According to r2SCAN, an O atom (bonded to 1 In, 1 Ga and 1 Zn at 1.83 to 2.11 Å) (the higher in coupling of 2 such) in amorphous InGaZnO4 of low density (5.53 g/cm³) (defect-free, quenched sample 4) (remark: such values missed their lab check; a learned potential made the glass) has a ¹⁷O C_Q of 5.36 MHz and a quadrupolar asymmetry parameter η_Q of 0.70.